UPdSn (P63/mmc): theory against experiment

Lattice constant c
- calculated, DFT-PBEsol: 5.67 Å
- measured: 7.31 Å (CaIn2 type, X-ray diffraction)

Band gap
- calculated, DFT (LDA): 0.00 eV
- calculated, LDA+SOC: 0.00 eV
- calculated, TASK: 0.00 eV
- calculated, DFT-r2SCAN: 0.00 eV
- calculated, PBEsol+SOC: 0.00 eV
- calculated, HISS: 0.00 eV
- calculated, PBEsol+D3(BJ): 0.00 eV
- calculated, optB86b-vdW: 0.00 eV
- calculated, DFT-HSE06: 0.00 eV
- calculated, DFT-PBEsol: 0.00 eV
- measured: 0 eV (CaIn2 type, a metal, no gap)

Lattice constant a
- calculated, DFT-PBEsol: 4.914 Å
- measured: 4.608 Å (CaIn2 type, X-ray diffraction)